Computed values

compound & symmetry & theory & states at the Fermi level [per eV per atom] \\
\hline
AlInNi$_2$ & P6$_3$/mmc & r2SCAN & 0.42 \\
Ag$_6$SrSb$_2$ & P4/mmm & r2SCAN & 0.30 \\
TaCuSi & Pnma & r2SCAN & 0.092 \\
NiVSe2 & P21/m & r2SCAN & 0.60 \\